SnSi7GeC (Cm) | MACE-MPA-0 (machine-learned potential) | shear modulus (Hill average): 34.32 GPa | Young's modulus (Hill average): 88.50 GPa | highest zone-centre vibration of the computed cell: 546.3 cm⁻¹ | energy of mixing from SnSi8C and SnGe8C in the Cm structure: -9.644 meV/atom | Poisson's ratio (Hill average): 0.289 | Vickers hardness (empirical estimate): 5.182 GPa
BaLa2Co (P-3m1), (10-10) surface, 10.5 Å film | AM05 | surface energy: 0.81 J/m2
MoNi2Si2 (P4/mbm), Zn substituting for Si, 1 in 12 | r2SCAN | substitution energy: 0.99 eV
Zn₆Ag₅Au (100) (C2/m), film 20.3 angstroms in thickness | PET-MAD-S 1.6 (machine-learned potential) (remark: doubtful) | surface energy: 0.93 J/m2